## ZrTa2Rh9 (P-3m1)
LDA results
remark: doubtful: it includes the strain energy of another functional's geometry
energy of mixing from TaRh3 and ZrRh3 in the Pm-3m structure: -5.903 meV/atom